According to PBEsol at r²SCAN's lattice, a N_P-V_Ga pair in zincblende gallium phosphide (F-43m) (charge -1, C3v symmetry) (remark: the cell may be too small) has a N–Ga separation averaged over 3 neighbours of the defect's nitrogen atom (64-site supercell, single-k-point sampling) of 1.907 Å. At the GGA-PBEsol level, Ni (nickel) (Fm-3m) (in tension along [111], other stresses relaxed) shows a volume change at 1% tensile strain of 0.5 %, a volume change at 2.5% tensile strain of 1.4 %, a volume change at 5% tensile strain of 3.0 %, a volume change at 7.5% tensile strain of 4.7 %, a volume change at 10% tensile strain of 6.4 % and a volume change at 12.5% tensile strain of 8.2 %. At the r²SCAN+rVV10 level, the ZrSSe/ZrS2 heterobilayer (ZrSSe on top, ordered S-Zr-Se from the bottom) under interlayer sliding from AbC AbC to AbC BcA stacking (sites lettered from the bottom, anions in capitals, strained to a common lattice) (remark: not checked against measurements) shows a lattice constant a of 3.704 Å, an in-plane biaxial strain of the ZrS2 layer of 0.74 %, a biaxial strain in the ZrSSe layer (S-Zr-Se from the bottom) of -0.78 %, a magnitude of the vacuum-level difference across a freestanding ZrSSe layer on this lattice of 0.057 V, a change in the electrostatic potential offset (upper vacuum plateau minus lower) of -6.3 mV and a switchable 2D polarization (half the absolute change in out-of-plane dipole moment per unit area) of 0.028 pC/m. At the RPBE//r²SCAN+rVV10 level, the reaction Si-H* + Pt(acac)2 → Si-Pt(acac)* + Hacac (ligand exchange on a hydrogen-ended surface) on Si(100)-2×1 slab with the dangling bond of every dimer atom saturated by one H (1.18 nm² cell) (remark: not checked against measurements; a higher saddle may lie on the way; crowded by its periodic images) shows a reaction barrier with respect to the adsorbed initial state of 1.29 eV, a transition-state energy relative to the separated reactants of 1.75 eV, an E_a,rev from an intermediate of 1.37 eV and a maximum rise in energy from any state to a later one on the full reaction and desorption profile of 1.75 eV. At the PBEsol on HSE06 geometries level, Pt on Ga's site in zinc-blende GaAs (F-43m) (charge 0, spin 3/2, about Td symmetry, nucleus: As with 1 Pt at 2.44 Å and 3 Ga at 2.45 to 2.46 Å, 2.44 Å from the atom with the most spin, mean of 4 alike) (remark: the ground state is unsure) shows an arsenic-75 quadrupolar coupling constant C_Q of 11.4 MHz and a site spin magnetisation (Voronoi-cell integration) of 0.222 electrons. According to r²SCAN, Rh on N's site in VN (P-6m2) (rich limits set by the pure elements or spontaneous vacancies, ignoring other compounds) (remark: not checked against measurements; may not be converged with the cell's size) has a defect formation energy of dissolved Rh, V-rich chemical potentials, bulk Rh reference of 6.65 eV and a defect formation energy of dissolved Rh, N-rich chemical potentials, bulk Rh reference of 9.35 eV. At the ωB97M-V/SMD//B3LYP-D4 level, oxalic-acid-induced rupture of the Mo-O linkage in the MoO2(OH)-OMoO2OH cluster (a model of MoO3) in aqueous solution (3 further explicit waters, etchant at 1 mol/L, a path on which the metal first binds the new group) (remark: this method missed its lab check; rough, as its top isn't a saddle; the metal has fewer neighbors than in many solids, so may react far more easily than its film; the metal may hold too few waters; ωB97M-V's barriers on metals are below measured ones; forms with a further bridge, which can be much lower, were left out) shows a ΔE‡_elec(gas) contribution to ΔG‡ (25 °C) of -17.1 kJ mol⁻¹, a continuum solvation term of the activation Gibbs energy ΔG‡ at 25 °C of 40.1 kJ mol⁻¹, a ZPE contribution to ΔG‡ at 25 °C of 4.0 kJ mol⁻¹, a thermal enthalpy contribution to the Gibbs free energy of activation at 25 °C of -3.6 kJ mol⁻¹ and an entropy correction (-TΔS) to the Gibbs activation energy at 25 °C of 10.3 kJ mol⁻¹. According to r²SCAN molecular dynamics, a recoil event initiated on the gallium sublattice of GaSb (gallium antimonide) (F-43m) (bonded to 4 Sb, 144-atom cell at 0 K, kicked along [0.34 0.92 -1], 49° from pointing at a bonded neighbour, on a line that passes 1.1 Å from the Ga atom 4.2 Å ahead, one trajectory after a recoil of 6.91 eV) has a distance of the primary knock-on atom (PKA) from its initial position at 655.11 fs of 5.41 Å. At the r²SCAN-D4//ωB97X-D3(BJ) level, the formation of SiHClFSiF3 from SiF4 and SiHCl via gas-phase insertion (remark: the same calculation in ωB97M-V missed its lab check on activation energies) shows an activation enthalpy at 298 K relative to the separated reactants on the singlet surface of 15.3 kJ mol⁻¹. According to HISS, Si substituting for C close to the interface between SiO2 and 4H-SiC(1-100) (0.7 Å into the 4H-SiC from interface 1, at a site bonded to 4 Si) (remark: one site in one model; one charge is only metastable; includes a wider rearrangement of the stack; the same calculation in HSE06 missed its lab check) has a +4/+3 CTL referenced to the 4H-SiC VBM of -0.17 eV and a +3/+2 CTL referenced to the 4H-SiC VBM of -0.08 eV. At the GGA-PBEsol level, the band of the bend of OH bonded to Ga and In (the 2nd highest in wavenumber of 4 such; one mode per cell) at the reacting site before the step O-H* + WF6 → O-WF5* + HF on OH-terminated amorphous InGaZnO4 (6.9 OH nm⁻²) (1.2 nm² cell) (remark: not checked against measurements; one small patch, and a learned potential made the glass) shows an IR band intensity per simulation cell (electric field along the surface normal) of 6.6 km/mol. At the HSE06 level, W on Zr's site in monoclinic ZrO2 (P21/c) (charge 0, spin 1, about C1 symmetry, nucleus: Zr with 7 O at 2.06 to 2.26 Å, 3.45 Å from the atom with the most spin) (remark: hardly checked against measurements for such a metal; the isotropic part lacks core polarization) shows an axial hyperfine parameter b of ⁹¹Zr (defined by A∥ = a + 2b) of -0.36 MHz.